First-principles data

When La3MoO6 in C2 is calculated with DFT (r2SCAN), the crystallographic density Dx is 6.06 g/cc, the decomposition energy ΔEd (compound minus competing phases) is 78 meV per atom and the cohesive energy is 6.66 eV per atom. When BiILi2O5 in #19 is calculated with DFT (r2SCAN), the crystallographic density Dx is 5.82 g/cc, the decomposition energy ΔEd (compound minus competing phases) is 57 meV per atom and the cohesive energy is 3.60 eV per atom.